transition-state theory on r²SCAN+rVV10 gives a Zn adatom on bare NiAl(110) (remark: this method missed its lab check on barriers; a lower route may have been missed) a rate constant k_hop(25 °C) per path, easiest direction of 1.2e+06 s⁻¹, a rate constant k_hop(100 °C) per path, easiest direction of 2.7e+07 s⁻¹, a rate constant k_hop(250 °C) per path, easiest direction of 9e+08 s⁻¹ and a rate constant k_hop(400 °C) per path, easiest direction of 6.3e+09 s⁻¹.
RPBE on r²SCAN geometries predicts that the Mg_Si defect in NbSi2 in P6222, No. 180 (chemical potentials bounded by the elemental phases or spontaneous vacancy formation, competing compounds not considered) (remark: not checked against measurements) has a heat of solution of bulk magnesium at the Nb-rich limit of 0.59 eV and a heat of solution of bulk magnesium at the Si-rich limit of 1.38 eV.
harmonic transition-state theory on rev-vdW-DF2 gives the reaction PtO(Cp)* → Pt(Cp)* + O* on Pt(111) (remark: this method missed its lab check on barriers) a common logarithm of the rate constant of the back reaction in s⁻¹ per site, at 300 °C and unit coverages of 6.4.
hybrid DFT (HSE06) predicts that W on Hf's site in HfO2 in Pca21 (charge +1, spin 1/2, about C1 symmetry, nucleus: O with 1 W at 2.01 Å and 3 Hf at 2.15 to 2.36 Å, 2.01 Å from the atom with the most spin) (remark: the electron may be partly the host's own) has a principal component of A(¹⁷O) with the smallest absolute value of 4.75 MHz, a ¹⁷O principal hyperfine coupling constant (middle by magnitude) of -6.37 MHz, a largest-magnitude principal value of the ¹⁷O hyperfine tensor of 7.81 MHz and a core correction A_1c to the ¹⁷O Fermi-contact hyperfine coupling of 0.56 MHz.
harmonic transition-state theory on RPBE//rev-vdW-DF2 gives the dissociation of Ta(CH3)(NH3)Cl2* into Ta(CH3)(NH2)Cl2* and H* on N-terminated ε-TaN(10-11) a base-10 logarithm of the forward reaction rate constant in s⁻¹ at 200 °C of 4.3, a base-10 logarithm of the forward reaction rate constant in s⁻¹ at 300 °C of 5.8 and a base-10 logarithm of the forward reaction rate constant in s⁻¹ at 400 °C of 6.9.
optB86b-vdW predicts that 1L-Bi2Se3 on polar 1L α-In2Se3 (1×1/1×1 stack, matching strain applied to the polar layer, its 6-fold side facing Bi2Se3 and its polarization P pointing away) (remark: not checked against measurements) has a voltage of the top-side vacuum with respect to the bottom-side vacuum of -1.011 V.
RPBE+D4 predicts that sulfur diffusion in the Cu lattice (remark: the same calculation in r2SCAN missed its lab check) has an energy of substitutional S relative to the lowest-energy S configuration there of 0.00 eV and an energy of the S–vacancy pair on the Cu lattice sites above the S ground-state configuration there of 1.32 eV.
r²SCAN+rVV10 predicts that the band of the O-H stretch of weakly hydrogen-bonded OH bonded to two Zn (one mode per cell) at the reacting site after the step O-H* + O-AlCl2* → (O)2AlCl* + HCl (earlier: AlCl3 monomer binds at O-H and loses Cl as HCl) on amorphous InGaZnO4 with 6.9 OH per nm² (1.2 nm² cell) (remark: one small patch, and a learned potential made the glass; other bonds also changed, which the equation doesn't show; the product may have lower forms) has a mean bond distance of the stretching bonds of 0.971 angstrom, a Cartesian interatomic force constant along the bond of 45.3 eV/Å² and a H···Cl hydrogen-bond length of 2.31 angstrom.
PBEsol on HSE06 geometries predicts that O on N's site next to Ti on Al's site in wurtzite AlN in P63mc (charge 0, spin 1, about Cs symmetry, nucleus: Al with 4 N at 1.84 to 1.91 Å, 3.15 Å from the atom with the most spin, mean of 2 alike) has a net unpaired spin inside the atomic Voronoi polyhedron of 0.008 electrons.
PBEsol (partly with r²SCAN force constants) + T-matrix predicts that the W_B defect in zinc-blende BP (charge state +1, 2 unpaired electrons) (remark: not checked against measurements; leaves out scattering by the defect's spin or reorientation; from a small supercell, whose images affect the defect strongly) has a lowest resonant phonon-scattering frequency, sharp or broad, from the scattering phase shifts of 2.5 THz.
r²SCAN+rVV10 gives polar orthorhombic (Pca21) ZrO2 with Ga on 6.25% of the cation sites and compensating vacancies on 1.56% of the O sites ((111) film at +3% biaxial strain, one quasi-random Zr30Ga2O63 cell, uniform polarization reversal through the tetragonal structure) (remark: not checked against measurements; the polar phase is strongly distorted; the tetragonal structure is distorted; the reversed state isn't stable) a barrier height to the tetragonal (t) phase of 9.2 meV per formula unit.
r²SCAN molecular dynamics gives the recoil ejection of H from the surface of H-modified Mo(110) (21.5 H nm⁻² added to the bare surface) (0.84 nm² slab at 0 K, outermost H with 2 bonds to substrate Mo, launched at 2.728 eV along the outward normal, single run) a maximum restoring force on the H atom of 2.08 eV/Å, a displacement of H along the outward surface normal at the maximum restoring force of 0.80 angstrom, an exit angle relative to the surface normal as the hydrogen breaks free of 20 °, an in-plane E_k of the H recoil as it escapes the surface of 0.02 eV, a kinetic energy of the substrate when H clears the surface of 0.10 eV and a displacement of the most displaced slab atom as the hydrogen atom clears the surface of 0.35 angstrom.
G0W0@ωB97X-D3(BJ)//ωB97X-D3(BJ) predicts that gaseous SnH(OH)3 (name: hydridotrihydroxotin) (remark: not checked against measurements) has a binding energy of occupied level 8 counted down from the HOMO, degenerate levels counted once of 30.6 eV.
LDA on r²SCAN+rVV10 geometries gives the Mo/o-Hf0.5Zr0.5O2/Mo stack in short circuit ((001)-oriented Pca2_1 film, (110)-oriented metal) (8 cation planes thick, ordered alloy, bcc Mo strained to fit the film, abrupt single-domain model, polarization counted from cubic fluorite, with Ti in place of the metal of the electrode's first plane at its top interface, at the bottom electrode) (remark: the same calculation in r2SCAN+rVV10 missed its lab check; a band edge is near the Fermi level in r2SCAN+rVV10, so carriers may spill into the film; electrons in the film probably pin an interface's barrier; includes any change in the interface's bonding) a change in electron barrier height on polarisation reversal (pointing away from the electrode minus towards it) of -0.17 eV.
r²SCAN with HSE06 band edges gives the Mn_In defect in InAlP2 in P-4m2, No. 115 (under the most favourable growth conditions for the dopant, Δμ_Mn = -0.71 eV and Δμ_In = -0.25 eV relative to the elemental phases) (remark: not checked against measurements) a charge-state +1 formation energy (E_F at the VB maximum) of 0.88 eV, a charge-state 0 formation energy (E_F at the VB maximum) of 1.06 eV, a charge-state -1 formation energy (E_F at the VB maximum) of 1.74 eV and a defect formation enthalpy with the Fermi energy at midgap of 0.61 eV.
DFT (LDA) gives an SnS-type monolayer of Pb2STe (Pb and S above, Pb and Te below) (nonpolar reference, fully relaxed) (remark: not checked against measurements) an E − E_polar of 24.65 meV per 4-atom cell.
r²SCAN on HSE06 geometries gives the Pt_Ge defect in Ge-I (at the measured lattice, charge -1, spin 1/2, about Cs symmetry, nucleus: Ge with 4 Ge at 2.44 to 2.45 Å, 4.02 Å from the atom with the most spin, mean of 2 alike) (remark: sensitive to the k-mesh; rough, as it's sensitive to the k-mesh; the isotropic part lacks core polarization) an a_iso(⁷³Ge) of -19.6 MHz and a uniaxial part (A∥ − A_iso)/2 of the Ge-73 hyperfine tensor of -2.25 MHz.
HSE06 ΔSCF on r²SCAN+rVV10 geometries gives a surface Ge atom (bonded to 3 Si, and to Ga of the adsorbate; 0.3 Å below the adsorbate-free surface's top heavy atom) beside reacted GaEt3 (split into C4H10Ga (on Ge) and C2H5 (on Si)) on p(2×2) asymmetric-dimer phase of clean Si0.5Ge0.5(100) (areal coverage of 0.82 per square nanometer) (remark: its lab check passed, but had no case like this; one random arrangement of the alloy; a 3p hole stands in for the 3d one; other products may be lower) an E_B(Ge 3d5/2) (adsorbate-free surface E_vac = 0, calibrated to one experimental line) of 33.85 eV and a Ge 3d5/2 chemical shift referenced to the substrate's own Ge 3d5/2 line of -0.09 eV.
ωB97M-V//ωB97X-D3(BJ) gives the product complex for the gas-phase ligand-exchange reaction In(C2H5)2(CH3) + Zn(C2H5)2 → In(C2H5)3 + Zn(C2H5)(CH3) (in the singlet electronic state) (remark: not checked against measurements) an enthalpy relative to the separated reactants at 298 K of -33.6 kJ/mol.
binary-encounter-Bethe (BEB) theory on G0W0 levels//ωB97X-D3(BJ) gives gaseous Zr(OH)3 (name: trihydroxozirconium) (remark: not checked against measurements) a total electron-impact ionization cross section at 50 eV of 10.7 Å², a total electron-impact ionization cross section at 70 eV of 11.5 Å², a total electron-impact ionization cross section at 100 eV of 11.5 Å², a total electron-impact ionization cross section at 200 eV of 9.50 Å², a total electron-impact ionization cross section at 500 eV of 5.79 Å² and a total electron-impact ionization cross section at 1000 eV of 3.56 Å².
HISS predicts that an O vacancy with added F near the interface of GeO2 on Ge(001) (0.4 Å into the amorphous GeO2 from interface 1) (remark: one site in one model; a metastable level in HSE06; the same calculation in HSE06 missed its lab check) has a defect level (+1/0) above E_V of germanium of 0.88 eV and a defect level (0/-1) above E_V of germanium of 0.74 eV.
r²SCAN on HSE06 geometries gives the Ni_B defect in zinc-blende BN (charge 0, spin 3/2, about Td symmetry, nucleus: B with 4 N at 1.53 to 1.58 Å, 2.6 Å from the atom with the most spin, mean of 12 alike) (remark: in a test radical the isotropic part was over 25% off the all-electron value) an isotropic component of the boron-11 hyperfine interaction of -1.79 MHz and a dipolar hyperfine coupling T of ¹¹B (A∥ = a_iso + 2T) of 1.07 MHz.
r²SCAN + T-matrix gives the N_i defect in cubic BAs in F-43m, No. 216 (charge state -1) (remark: not checked against measurements; rough, as an atom is too loosely held to be harmonic) a lowest resonant phonon-scattering frequency, sharp or broad, from the scattering phase shifts of 1.8 THz.
r²SCAN+rVV10 predicts that single V atom on free-standing monolayer 1H-WS2 with one S of the top layer substituted by O (transition-state structure for through-plane migration across the sheet) has a r_min(V–W) of 2.26 angstrom and a ΔE_def(sheet) of 6.36 eV.